DFT results

Within r2SCAN, Ti2VPdN [P4/mmm] is found to have an unscreened intraband plasma energy of 2.75 eV, a minimum principal-axis bare plasma energy ħω_p,min of 1.62 eV, a lowest plasmon frequency of 13.24 eV, a solar absorptance of an opaque sample of 44 %, a daylight transmission at 10 nm thickness of 18 % and a spectral width of the indefinite-permittivity range of 0.00 eV.
Ba2Zn2Sn [Cmmm] was studied in r2SCAN, where its unscreened intraband plasma energy equals 3.69 eV, its minimum principal-axis bare plasma energy ħω_p,min equals 2.54 eV, its lowest plasmon frequency equals 9.98 eV, its −ε′/ε″ (633 nm) equals 0.14, its solar absorptance of an opaque sample equals 43 % and its daylight transmission at 10 nm thickness equals 36 %.
Within r2SCAN, tetragonal AuInGa [#129] is found to have an unscreened intraband plasma energy of 7.21 eV, a minimum principal-axis bare plasma energy ħω_p,min of 7.09 eV, a lowest plasmon frequency of 10.97 eV, a −ε′/ε″ (633 nm) of 0.16, a solar absorptance of an opaque sample of 25 % and a daylight transmission at 10 nm thickness of 12 %.
trigonal Y2Pd4InAl [#164] was studied in r2SCAN, where its unscreened intraband plasma energy equals 5.11 eV, its minimum principal-axis bare plasma energy ħω_p,min equals 4.02 eV, its lowest plasmon frequency equals 12.21 eV, its −ε′/ε″ (633 nm) equals 0.78, its solar absorptance of an opaque sample equals 36 % and its daylight transmission at 10 nm thickness equals 51 %.
Within r2SCAN, tetragonal NbW8 [#139] is found to have an unscreened intraband plasma energy of 6.74 eV, a minimum principal-axis bare plasma energy ħω_p,min of 6.62 eV, a solar absorptance of an opaque sample of 38 %, a daylight transmission at 10 nm thickness of 19 %, a spectral width of the indefinite-permittivity range of 0.00 eV and an interband ε2 averaged over 800–2500 nm of 27.
monoclinic Ti2PtGe2 [#12] was studied in r2SCAN, where its unscreened intraband plasma energy equals 2.33 eV, its minimum principal-axis bare plasma energy ħω_p,min equals 2.14 eV, its lowest plasmon frequency equals 18.43 eV, its solar absorptance of an opaque sample equals 45 %, its daylight transmission at 10 nm thickness equals 23 % and its spectral width of the indefinite-permittivity range equals 0.00 eV.
Within r2SCAN, EuPd3 [Pm-3m] is found to have an unscreened intraband plasma energy of 3.31 eV, a lowest plasmon frequency of 9.86 eV, a solar absorptance of an opaque sample of 54 %, a daylight transmission at 10 nm thickness of 31 % and an interband ε2 averaged over 800–2500 nm of 15.
Within r2SCAN, monoclinic RhPt2Ge4 [#12] is found to have an unscreened intraband plasma energy of 3.70 eV, a minimum principal-axis bare plasma energy ħω_p,min of 2.45 eV, a lowest plasmon frequency of 19.43 eV, a solar absorptance of an opaque sample of 45 %, a daylight transmission at 10 nm thickness of 23 % and a spectral width of the indefinite-permittivity range of 0.00 eV.
hexagonal SrPd4In6 [#187] was studied in r2SCAN, where its unscreened intraband plasma energy equals 5.19 eV, its minimum principal-axis bare plasma energy ħω_p,min equals 4.21 eV, its lowest plasmon frequency equals 11.10 eV, its −ε′/ε″ (633 nm) equals 1.0, its solar absorptance of an opaque sample equals 28 % and its daylight transmission at 10 nm thickness equals 32 %.
Within r2SCAN, rhombohedral Mg6Ga12Sn [#148] is found to have an unscreened intraband plasma energy of 5.02 eV, a minimum principal-axis bare plasma energy ħω_p,min of 4.84 eV, a lowest plasmon frequency of 13.34 eV, a −ε′/ε″ (633 nm) of 0.97, a solar absorptance of an opaque sample of 20 % and a daylight transmission at 10 nm thickness of 12 %.
Within r²SCAN+rVV10, orthorhombic Ca2LaRu [#63] is found to have an unscreened intraband plasma energy of 2.65 eV, a minimum principal-axis bare plasma energy ħω_p,min of 2.33 eV, a lowest plasmon frequency of 10.84 eV, a −ε′/ε″ (633 nm) of 0.09, a solar absorptance of an opaque sample of 45 % and a daylight transmission at 10 nm thickness of 30 %.
Within r2SCAN, monoclinic SrGaSn2 [#15] is found to have an unscreened intraband plasma energy of 3.52 eV, a minimum principal-axis bare plasma energy ħω_p,min of 3.13 eV, a lowest plasmon frequency of 12.44 eV, a −ε′/ε″ (633 nm) of 0.09, a solar absorptance of an opaque sample of 39 % and a daylight transmission at 10 nm thickness of 17 %.
Within r2SCAN, monoclinic Ca2LaPt2 [#11] is found to have an unscreened intraband plasma energy of 2.68 eV, a minimum principal-axis bare plasma energy ħω_p,min of 2.43 eV, a lowest plasmon frequency of 10.91 eV, a −ε′/ε″ (633 nm) of 0.23, a solar absorptance of an opaque sample of 47 % and a daylight transmission at 10 nm thickness of 42 %.
rhombohedral ordered AuSn0.5Ge0.5 [#166] was studied in r2SCAN, where its unscreened intraband plasma energy equals 9.86 eV, its minimum principal-axis bare plasma energy ħω_p,min equals 9.78 eV, its lowest plasmon frequency equals 10.60 eV, its −ε′/ε″ (633 nm) equals 1.2, its solar absorptance of an opaque sample equals 15 % and its daylight transmission at 10 nm thickness equals 15 %.
Within r2SCAN, tetragonal Y2NbRu5Si2 [#127] is found to have an unscreened intraband plasma energy of 2.70 eV, a minimum principal-axis bare plasma energy ħω_p,min of 2.36 eV, a lowest plasmon frequency of 19.69 eV, a solar absorptance of an opaque sample of 49 %, a daylight transmission at 10 nm thickness of 16 % and a spectral width of the indefinite-permittivity range of 0.00 eV.
Within r2SCAN, monoclinic LaYRu2Si4 [#6] is found to have an unscreened intraband plasma energy of 3.49 eV, a minimum principal-axis bare plasma energy ħω_p,min of 2.77 eV, a lowest plasmon frequency of 16.30 eV, a solar absorptance of an opaque sample of 52 %, a daylight transmission at 10 nm thickness of 30 % and a spectral width of the indefinite-permittivity range of 0.00 eV.
Within r2SCAN, monoclinic Cu3Ag2Ga8 [#10] is found to have an unscreened intraband plasma energy of 6.57 eV, a minimum principal-axis bare plasma energy ħω_p,min of 6.02 eV, a lowest plasmon frequency of 13.68 eV, a −ε′/ε″ (633 nm) of 0.78, a solar absorptance of an opaque sample of 23 % and a daylight transmission at 10 nm thickness of 14 %.
Within r2SCAN, tetragonal ThAsS [#129] is found to have an unscreened intraband plasma energy of 5.31 eV, a minimum principal-axis bare plasma energy ħω_p,min of 1.48 eV, a lowest plasmon frequency of 17.69 eV, a solar absorptance of an opaque sample of 50 %, a daylight transmission at 10 nm thickness of 61 % and a spectral width of the indefinite-permittivity range of 1.06 eV.
Within r2SCAN, tetragonal CaRhGeSi2 [#107] is found to have an unscreened intraband plasma energy of 4.33 eV, a minimum principal-axis bare plasma energy ħω_p,min of 4.25 eV, a lowest plasmon frequency of 16.86 eV, a −ε′/ε″ (633 nm) of 0.50, a solar absorptance of an opaque sample of 39 % and a daylight transmission at 10 nm thickness of 34 %.
Within r2SCAN, hexagonal YCuAl [#189] is found to have an unscreened intraband plasma energy of 3.85 eV, a minimum principal-axis bare plasma energy ħω_p,min of 3.55 eV, a lowest plasmon frequency of 14.04 eV, a −ε′/ε″ (633 nm) of 0.04, a solar absorptance of an opaque sample of 43 % and a daylight transmission at 10 nm thickness of 26 %.
Within r2SCAN, CaRh2Si2 [I4/mmm] is found to have an unscreened intraband plasma energy of 4.61 eV, a minimum principal-axis bare plasma energy ħω_p,min of 4.15 eV, a lowest plasmon frequency of 15.46 eV, a −ε′/ε″ (633 nm) of 0.06, a solar absorptance of an opaque sample of 44 % and a daylight transmission at 10 nm thickness of 32 %.
Within r2SCAN, rhombohedral Sr3Cu2In7 [#166] is found to have an unscreened intraband plasma energy of 5.00 eV, a minimum principal-axis bare plasma energy ħω_p,min of 4.25 eV, a lowest plasmon frequency of 11.22 eV, a −ε′/ε″ (633 nm) of 0.66, a solar absorptance of an opaque sample of 31 % and a daylight transmission at 10 nm thickness of 26 %.
Within r2SCAN, hexagonal Y2MgAl3 [#194] is found to have an unscreened intraband plasma energy of 3.61 eV, a minimum principal-axis bare plasma energy ħω_p,min of 3.47 eV, a lowest plasmon frequency of 13.68 eV, a −ε′/ε″ (633 nm) of 0.01, a solar absorptance of an opaque sample of 42 % and a daylight transmission at 10 nm thickness of 20 %.
Within r2SCAN, Mg2Pd3Cu [P-3m1] is found to have an unscreened intraband plasma energy of 5.16 eV, a minimum principal-axis bare plasma energy ħω_p,min of 4.39 eV, a lowest plasmon frequency of 15.22 eV, a −ε′/ε″ (633 nm) of 0.74, a solar absorptance of an opaque sample of 33 % and a daylight transmission at 10 nm thickness of 33 %.
orthorhombic Sr3NiGa10 [#47] was studied in r2SCAN, where its unscreened intraband plasma energy equals 3.95 eV, its minimum principal-axis bare plasma energy ħω_p,min equals 2.55 eV, its lowest plasmon frequency equals 12.97 eV, its solar absorptance of an opaque sample equals 43 %, its daylight transmission at 10 nm thickness equals 24 % and its spectral width of the indefinite-permittivity range equals 0.00 eV.
rhombohedral K2Zn3ScF12 [#166] was studied in r2SCAN, where its unscreened intraband plasma energy equals 1.31 eV, its minimum principal-axis bare plasma energy ħω_p,min equals 0.10 eV, its lowest plasmon frequency equals 1.26 eV, its energy width of the transparent range above the plasmon equals 6.85 eV, its solar absorptance of an opaque sample equals 85 % and its daylight transmission at 10 nm thickness equals 95 %.
Within r2SCAN, Ca2Ir2Zn3Sn [Cm] is found to have an unscreened intraband plasma energy of 3.80 eV, a minimum principal-axis bare plasma energy ħω_p,min of 1.81 eV, a lowest plasmon frequency of 13.37 eV, a −ε′/ε″ (633 nm) of 0.56, a solar absorptance of an opaque sample of 39 % and a daylight transmission at 10 nm thickness of 32 %.
LaPt6Ga4 [P-6m2] was studied in r2SCAN, where its unscreened intraband plasma energy equals 3.91 eV, its minimum principal-axis bare plasma energy ħω_p,min equals 3.78 eV, its lowest plasmon frequency equals 12.47 eV, its −ε′/ε″ (633 nm) equals 0.04, its solar absorptance of an opaque sample equals 43 % and its daylight transmission at 10 nm thickness equals 24 %.
Within r2SCAN, La2Rh4CuSn3 [P-4m2] is found to have an unscreened intraband plasma energy of 3.41 eV, a minimum principal-axis bare plasma energy ħω_p,min of 2.47 eV, a lowest plasmon frequency of 13.31 eV, a −ε′/ε″ (633 nm) of 0.17, a solar absorptance of an opaque sample of 42 % and a daylight transmission at 10 nm thickness of 28 %.
Within r2SCAN, FePd4Au3 [P4/mmm] is found to have an unscreened intraband plasma energy of 5.70 eV, a minimum principal-axis bare plasma energy ħω_p,min of 5.18 eV, a −ε′/ε″ (633 nm) of 0.56, a solar absorptance of an opaque sample of 33 %, a daylight transmission at 10 nm thickness of 27 % and a spectral width of the indefinite-permittivity range of 0.00 eV.
hexagonal Mg2RuSn [#194] was studied in r2SCAN, where its unscreened intraband plasma energy equals 4.59 eV, its minimum principal-axis bare plasma energy ħω_p,min equals 3.42 eV, its lowest plasmon frequency equals 14.06 eV, its −ε′/ε″ (633 nm) equals 0.24, its solar absorptance of an opaque sample equals 44 % and its daylight transmission at 10 nm thickness equals 45 %.
ScZrInAl [P4mm] was studied in r2SCAN, where its unscreened intraband plasma energy equals 3.81 eV, its minimum principal-axis bare plasma energy ħω_p,min equals 2.59 eV, its lowest plasmon frequency equals 14.26 eV, its solar absorptance of an opaque sample equals 46 %, its daylight transmission at 10 nm thickness equals 27 % and its spectral width of the indefinite-permittivity range equals 0.00 eV.